[r²SCAN+rVV10] BaNiSb2 (Fmm2, no. 42): density of states at the Fermi level = 0.57 per eV per atom
[r²SCAN] Y6AgGe2 (P-62m, no. 189): density of states at the Fermi level = 0.44 per eV per atom
[r²SCAN] LaCuZn2Al (Imm2, no. 44): density of states at the Fermi level = 0.63 per eV per atom
[r²SCAN] Pd3Cu4Ag (I4/mmm, no. 139): density of states at the Fermi level = 0.23 per eV per atom
[r²SCAN] Ba2Pt4InSn3 (P-4m2): density of states at the Fermi level = 0.58 per eV per atom
[r²SCAN] SrPdP (I4_1md, no. 109): density of states at the Fermi level = 0.40 per eV per atom
[r²SCAN] CaNiIn4 (Pmma, no. 51): density of states at the Fermi level = 0.37 per eV per atom
[r²SCAN] La5Ni2Cu5 (C2/m, no. 12): density of states at the Fermi level = 0.76 per eV per atom
[r²SCAN] Sr2Zn4In3Sn (P-4m2): density of states at the Fermi level = 0.34 per eV per atom
[r²SCAN] La3Ni6P5 (Pmmn): density of states at the Fermi level = 0.67 per eV per atom
[r²SCAN] Fe (Cmcm, no. 63): density of states at the Fermi level = 0.75 per eV per atom
[r²SCAN+rVV10] TiMo2Te6 (C2/m, no. 12): density of states at the Fermi level = 0.35 per eV per atom